r2SCAN+rVV10//rev-vdW-DF2 gives SiO adsorbed on the Ir(111) surface (remark: the same calculation in rev-vdW-DF2 missed its lab check on binding energies) a free energy of adsorption with harmonic vibrational contributions at 200 °C and 10 Pa of -2.31 eV, a free energy of adsorption with harmonic vibrational contributions at 300 °C and 10 Pa of -2.07 eV and a free energy of adsorption with harmonic vibrational contributions at 400 °C and 10 Pa of -1.84 eV. CCSD(T)//ωB97X-D3(BJ) gives the gas-phase dissociative electron attachment e⁻ + n-C6H14 → CH3CHCH2CH2CH2CH3 + H⁻ (parent molecule: hexane) (remark: not checked against measurements) an Eth (thermochemical, 0 K) of 3.46 eV. optB88-vdW//rev-vdW-DF2 predicts that PO on the Si-terminated (101̄2) surface of NbSi₂ (remark: the same calculation in rev-vdW-DF2 missed its lab check; some starts fell apart, so it may be short-lived) has a formation energy referenced to gas-phase H₂O, PH₃ and H₂ of -1.38 eV. B2GP-PLYP-D3(BJ)//ωB97X-D3(BJ) predicts that gaseous TaOBr (name: bromooxotantalum) (remark: the singlet is spin-contaminated, so the true gap may differ much; a ground state's spin is unsure) has an electronic energy difference (singlet minus triplet) of 0.01 eV.